Computed values

Ti_{i} in cubic tungsten mononitride in Pm-3m was studied in r2SCAN meta-GGA, where its Bader charge of Ti equals 1.81 e, its magnetic moment of Ti equals 0.0 μB, its relaxation volume equals 7.8 Å³ and its shortest Ti-N distance equals 2.07 Å.
Within HSE06 ΔSCF on r2SCAN+rVV10 geometries, a C atom (bonded to O and 2 C, and to Si of the surface) of intact adsorbed acetone on bare Si(100), with buckled dimers (p(2×2)) (coverage 0.85 per nm²) (remark: not checked against measurements) is found to have a core-level C 1s binding-energy shift (relative to C bonded to O and 2 C in gaseous acetone) of -3.32 eV.
SiCl2F* dissociation to SiClF* + Cl* over the Ru/Si-terminated CsCl-type RuSi(110) slab was studied in harmonic transition-state theory on RPBE//rev-vdW-DF2 (remark: the saddle is mainly another motion than the bond's breaking), where its log10 of the forward rate constant in s⁻¹ (200 °C) equals 3.7, its log10 of the forward rate constant in s⁻¹ (300 °C) equals 5.4, its log10 of the forward rate constant in s⁻¹ (400 °C) equals 6.6 and its log10 of the backward rate constant in s⁻¹ (300 °C, per site at unit coverages) equals 8.8.
Within r2SCAN-D4//ωB97X-D3(BJ), the gas-phase dissociative ionization e⁻ + IrBr2 → IrBr⁺ + Br + 2 e⁻ (remark: not checked against measurements) is found to have a thermochemical threshold energy at 0 K of 12.46 eV.
Within ωB97M-V//r2SCAN+rVV10, the reaction O-H* + MoO2Br2 → O-MoO2Br* + HBr on methylated amorphous SiO2 (a model of SiOCH), with 2.8 Si-CH3 and 1.4 OH per nm² (1.45 nm² cell) (remark: r2SCAN+rVV10 missed its lab check on barriers; one patch of a glass that a learned potential made; the slab may have a lower form) is found to have an activation barrier (from the adsorbed state) of 0.98 eV and a transition-state energy (relative to the separated reactants) of 0.26 eV.
Within B2GP-PLYP-D3(BJ)//ωB97X-D3(BJ), gaseous GeBrI (name: bromoiodogermylene) (remark: not checked against measurements) is found to have an adiabatic ionization energy of 9.18 eV and an adiabatic electron affinity of 1.72 eV.
V_{Ni} in orthorhombic Al3Ni5 in Cmmm (4-fold Wyckoff position with 2mm symmetry, in the setting with a < b) was studied in RPBE + dilute-defect thermodynamics with r2SCAN vibrations (remark: the same calculation in r2SCAN missed its lab check on diffusion in compounds), where its log10 of the equilibrium concentration per lattice site at 400 °C (stoichiometric crystal) equals -7.2, its log10 of the equilibrium concentration per lattice site at 400 °C (0.2 at.% excess Al) equals -6.8 and its log10 of the equilibrium concentration per lattice site at 400 °C (0.2 at.% excess Ni) equals -7.6.
Within r2SCAN with semicore states, an In atom (bonded to 6 O at 2.09 to 2.27 Å) in amorphous InGaZnO_x (In/Ga/Zn molar ratio 2/2/1) (sample 5, generated by quenching, no defect introduced) (remark: such values missed their lab check, which had only other elements; a learned potential made the glass) is found to have a quadrupole coupling C_Q of ¹¹⁵In of 186 MHz.
The reaction O-H* + SiH3(NiPr2) → O-SiH3* + HNiPr2 (first ligand exchange) on Ge(100)-(2×1), with one OH and one H on each dimer, and every OH on the same side of the row (1.28 nm² cell) was studied in ωB97M-V//r2SCAN+rVV10 (remark: r2SCAN+rVV10 missed its lab check on barriers; a higher saddle may lie on the way; the by-product is still bonded), where its reverse barrier (from the adsorbed products) equals 0.42 eV.
Within DFT-LDA, perovskite-structured BaTiO3 ((110) film at +2% biaxial strain, space group Cm, pseudocubic axes a ≤ b, single domain at 0 K and fixed strain) (remark: the same calculation in r2SCAN+rVV10 missed its lab check; the cell is polar, so this may be a frozen ferroelectric's response; r2SCAN+rVV10 missed a lab check of how strain shifts anatase's soft mode) is found to have a polarization induced by 1 MV/cm (normal to the film, in the softer sense) of 5.99 μC/cm² and an energy density stored at 1 MV/cm (normal to the film, in the softer sense) of 3.10 J/cm³.
Within B3LYP-D4/C-PCM with no outer waters, [MoO2Cl(OH)2]²⁻ in aqueous solution (trigonal bipyramidal, doublet) is found to have a bond length from Mo to Cl of 2.611 Å, a bond length from Mo to oxo of 1.763 Å, a shortest bond length from Mo to hydroxide of 1.998 Å and a longest bond length from Mo to hydroxide of 2.015 Å.
Within PBEsol ΔSCF on r2SCAN+rVV10 geometries, an O atom (in C5H7O2; bonded to C; accepting 2 H bonds from O) of reacted acetylacetone (enol) (split into C5H7O2 (on Hf) and H (on O)) on HfO2(001) (monoclinic, hydroxylated, bridging OH at 7.6 nm⁻²) (coverage = 0.95/nm2) (remark: not checked against measurements; other products may be lower) is found to have a core-level O 1s binding-energy shift (relative to O bonded to C in gaseous Hacac) of -1.07 eV.